Computed values

1. free-standing wz-GaN(10-10) (bulk space group P6_3mc, thickness of 6 cation layers), 2×1 cell, bare, doped with 1 In for Ga per 33 Å² cell, dopants in the outermost cation layer: r2SCAN+rVV10 (remark: not checked against measurements) average bond-vector change from doping in cation layer 1, counting from the doped side 0.15 Å, average bond-vector change from doping in cation layer 2, counting from the doped side 0.02 Å, average bond-vector change from doping in cation layer 3, counting from the doped side 0.00 Å, average bond-vector change from doping in cation layer 4, counting from the doped side 0.00 Å, average bond-vector change from doping in cation layer 5, counting from the doped side 0.00 Å, average bond-vector change from doping in cation layer 6, counting from the doped side 0.00 Å
2. reaction Ru(cymene)(chd)* → Ru(chd)* + cymene* on Ru(0001) precovered with 5.0 H per nm², 1.59 nm² cell, chd: 1,3-cyclohexadiene, cymene: p-cymene: optB88-vdW//rev-vdW-DF2 (remark: the same calculation in rev-vdW-DF2 missed its lab check on clean surfaces' barriers; the search may have missed a lower arrangement of the layer; DFT didn't follow the whole path) activation barrier relative to the adsorbed reactant 1.00 eV
3. *MoO<sub>2</sub>Cl<sub>2</sub> → *MoOCl<sub>2</sub> + *O on CO*-precovered Mo(321), 7.2 CO* nm⁻², 1.11 nm² cell: rev-vdW-DF2 (remark: the layer rearranges into a higher form than its reference, and a lower one may exist) d<sub>TS</sub>(Mo-O), breaking bond 2.56 Å, imaginary frequency of the transition state (magnitude, rigid slab) 96 cm⁻¹, transition-state net Bader charge of the adsorbate -2.34 e, zero-point energy contribution to the forward activation barrier -0.03 eV
4. Rh(111) (clean surface), surface Rh atom (bonded to 9 Rh, and to Cu of the adsorbate; level with the adsorbate-free surface's top heavy atom; one of 3 alike) beside the adsorbed product of the step Cu(acac)2 → Cu(acac)* + acac*, coverage 1.01 per nm²: r2SCAN ΔSCF on r2SCAN+rVV10 geometries (remark: its lab check passed, but had no case like this; the product may have lower forms) Rh 3d5/2 BE (vs. E<sub>F</sub>, one-point calibration to experiment) 306.89 eV, Rh 3d5/2 BE shift from the substrate signal -0.33 eV, initial-state part of BE(Rh 3d5/2) − BE(substrate Rh 3d5/2) -0.38 eV, final-state contribution to the Rh 3d5/2 core-level shift relative to the substrate peak 0.05 eV